First-principles data

LDA gives a neutral Cd vacancy (site 4 of 4) in Cd4HgZn3Se8 (P3m1) (48-atom cell) (remark: doubtful) a net spin moment of the cell of 0.188 μB and a largest spin moment on one atom of 0.045 μB.